Calculations on a free-standing (111) film of 3 cation layers cut from polar orthorhombic (Pca21) ZrO2 (polar axis c, with 4 H2O taken up on each face per 46 Å² cell) with one-shot HSE06 on r2SCAN+rVV10 orbitals and geometries (remark: not checked against measurements; includes the effect of the field from its faces' net charge) yield a slab energy in excess of the bulk crystal and free H2O at 0 K, divided by the total area of both surfaces of -0.164 J m⁻² and an excess energy over the bulk monoclinic (P21/c) polymorph and free H2O molecules at 0 K of -15.8 meV per cation.